Simulation summary

| compound | theory | remark | result | experiment |
|---|---|---|---|---|
| 4H-SiC(0001̄) contacted by Ti₅Ge₃ | r2SCAN with HSE06 band edges | this method failed its lab check | n-type SBH 1.54 eV; p-type SBH 1.60 eV | - |
| ErMg(111) [Pm3̄m] on InSe(0001) [P6₃/mmc] | r2SCAN+rVV10 with HSE06 band edges | this method failed a lab check: a barrier's change between two metals on one substrate; 4f levels left out | n-type SBH 0.87 eV; p-type SBH 0.26 eV | - |
| MoN on H-terminated diamond(110) | r2SCAN with HSE06 band edges | this method failed its lab check | n-type SBH 4.88 eV; p-type SBH 0.42 eV | - |
| ZrSi(010) [Cmcm] on Pb₂OClF(010) [Cmme] | r2SCAN+rVV10 with HSE06 band edges | this method failed a lab check: a barrier's change between two metals on one substrate | n-type SBH 0.40 eV; p-type SBH 2.94 eV | - |
| Tm(101̄0) [P6₃/mmc] on SrMoO₄(001) [I4₁/a] | r2SCAN+rVV10 with HSE06 band edges | this method failed a lab check: a barrier's change between two metals on one substrate; 4f levels left out | n-type SBH 0.46 eV; p-type SBH 4.72 eV | - |
| Cu(110)/ML WS₂ junction | r2SCAN+rVV10 with HSE06 band edges | this method failed a lab check: a barrier's change between two contacts, against spectra | n-type SBH 0.563 eV; p-type SBH 1.504 eV | - |
| Y(101̄0)/ML MoSe₂ junction | r2SCAN+rVV10 with HSE06 band edges | this method failed a lab check: a barrier's change between two contacts, against spectra | n-type SBH 0.818 eV; p-type SBH 0.987 eV | - |
| a-AlO₀.₃₃N₀.₇₈/ML MoS₂ gate stack | r2SCAN with hybrid band edges | a learned potential made the glass; this method failed its lab check | conduction band offset (insulator relative to the semiconductor) 1.55 eV; valence band offset (barrier for holes) 0.725 eV | - |
| K(110)/CaF₂(110) | r2SCAN+rVV10 with HSE06 band edges | - | n-type SBH 2.08 eV | - |
| H-terminated diamond(111) contacted by ZrW₂ | r2SCAN with HSE06 band edges | this method failed its lab check | n-type SBH 4.10 eV; p-type SBH 1.19 eV | - |
| AlN(0001) contacted by Mg₂Y | r2SCAN with HSE06 band edges | this method failed its lab check | n-type SBH 2.93 eV; p-type SBH 2.67 eV | - |
| Cu(001)/GaN(101̄0) | r2SCAN+rVV10 with HSE06 band edges | - | n-type SBH 1.47 eV | Cu on GaN: Schottky barrier for electrons 0.85 eV (XPS) |